First-principles data

Formula, Symmetry, Case, Functional, Remark, Result
Ta5As4, I4/m, -, SCAN, -, density of states within about 0.2 eV of the Fermi level 0.339 states/eV per atom
BiSbTe3, -, "2D form, in-plane strain: +1%, biaxial", DFT-PBE, -, mean electron mass 0.09 electron masses
TiSnN2, R-3m, external pressure of 5 GPa, DFT-PBE, -, density of states within about 0.2 eV of the Fermi level 0.172 states/eV per atom; mean Fermi velocity 2.780 10⁵ m/s
HfNbN2, P-6m2, +1.5% biaxial strain in the (0001) plane, DFT-PBE, -, lattice constant a 3.099 Å; lattice constant c 5.517 Å; density 10.84 g/cm³; mean distance to the nearest neighbour 2.248 Å; shortest distance from Hf to its first shell of neighbours 2.281 Å; longest distance from Hf to its first shell of neighbours 2.281 Å
PbSrAsBr, Pmm2, external pressure of 1.5 GPa, HSE06@PBE, -, computed smallest direct gap 1.653 eV
PbGeSi14, P-4m2, -, DFT-r2SCAN, doubtful: the gap is so narrow that the bands may be inverted, mean electron mass 0.20 electron masses
CdPbTe2, P3m1, -, HSE06@PBE, -, computed smallest direct gap 1.928 eV
AlGa3Sb4, Amm2, external pressure of 1.5 GPa, DFT-PBEsol, -, hole mass (harmonic mean over directions) 0.062 m_e